PET-OMat-S (machine-learned potential) gives a neutral Se vacancy (site 5 of 7) in W3MoSe7Te (Cm) (24-atom cell, from the pure elements) (remark: doubtful: it includes the strain energy of another functional's geometry) a formation enthalpy of 3.31 eV.
PBEsol gives the Ti-Nb-Co compound Ti3NbCo8 (P-4m2) a lattice parameter along the a axis of 4.644 Å and a lattice parameter c of 6.568 Å.
r2SCAN predicts that Mn12Si3Ge (Pm-3m) (remark: doubtful) has an enthalpy of mixing ΔH_mix from the Fm-3m end members Mn3Si and Mn3Ge of 4.027 meV atom⁻¹.
PBE gives the Fe-Pt-Ni compound Fe4Pt5Ni7 (Cmm2) a magnetic moment of 1.19 Bohr magnetons per atom.
LDA predicts that GeSi3O8 (Immm) has a theoretical smallest direct gap of 3.830 eV.
PBEsol predicts that the magnesium chromium selenide MgCr2Se4 (Fd-3m) has a magnetic moment of 0.86 Bohr magnetons per atom.
PBEsol gives the magnesium cadmium oxide Mg2CdO3 (Immm) a ΔHf of -2.14 eV atom⁻¹.
SevenNet-0 (machine-learned potential) predicts that the tantalum vanadium carbide Ta2VC3 (Immm) has a cell volume per atom of 10.6 Å³ per atom.
PBE predicts that Ag2As2S3Se3 (Cm) has a cell volume per atom of 24.2 Å³ per atom.
LDA gives the (11-20) surface of delta-WN (P-6m2) (5.7 Å film) (remark: doubtful) a mean density of states in a window of roughly ±0.2 eV centred on EF of 0.382 states/eV per atom.
PBE gives the hafnium tungsten oxide HfWO4 (P21) a lattice parameter along the a axis of 5.079 Å, a unit-cell parameter b of 5.042 Å, a lattice parameter c of 5.328 Å, a density of 10.62 g/cm^3, a mean nearest-neighbor separation of 2.069 Å and a conventional-cell β of 102.2 °.
r2SCAN gives GeSi5 (Cmc21) a theoretical maximum bandgap in the neighbourhood of the Fermi energy of 0.661 eV and a theoretical energy separation between the highest filled and lowest empty states of 0.661 eV.
r2SCAN gives the (101) surface of Th2Al (I4/mcm) (4.5 Å film) a workfunction of 3.20 eV.
PBEsol gives B_i^{0} in La-Au compound LaAu (Cmcm) ((001)-oriented, in-plane biaxial strain of -0.5%, supercell size 24 atoms) a mean density of states in a window of roughly ±0.4 eV centred on EF of 0.830 states/eV per atom.
PBE gives Hf3P2S3 (P-62m) a ΔHf of -1.14 eV atom⁻¹.
PBE gives the platinum germanide Pt2Ge (I4/mmm) a mean density of states in a window of roughly ±0.4 eV centred on EF of 0.269 states/eV per atom.